uncovered, distorted (100) face of TaN in its cubic phase, C atom (bonded to 2 H, C and Al) of intact adsorbed AlEt3, adsorbate coverage of 0.65 per nm² / r2SCAN+rVV10 (remark: the thin slab distorts; the surface is metastable, as it has a lower form) / bond length C-H: 1.10 Å / bond length C-C: 1.54 Å / bond length C-Al: 1.97 Å / height above the adsorbate-free surface's top heavy atom: 3.3 Å
bare Ta(110) surface, C atom (in C14H17Ru; bonded to H, 2 C and Ru; one of 4 alike) of reacted Ru(EtCp)2 (split into C14H17Ru (on Ta) and H (on Ta)), adsorbate coverage of 0.81 per nm² / r2SCAN+rVV10 (remark: other products may be lower) / bond length C-H: 1.08 Å / shortest bond length C-C: 1.40 Å / longest bond length C-C: 1.42 Å / bond length C-Ru: 2.43 Å / height above the adsorbate-free surface's top heavy atom: 4.3 Å